DFT results

## α-Al2O3 (R-3c, No. 167), substitutional Sn impurity at the Al site, charge -1, atom: Al with 6 O at 1.90 to 1.93 Å, 3.0 Å from the defect
HSE06 ΔSCF on r2SCAN geometries results
remark: such values missed their lab check, which had only other elements
core-level Al 2p binding-energy shift (relative to the perfect crystal): -0.57 eV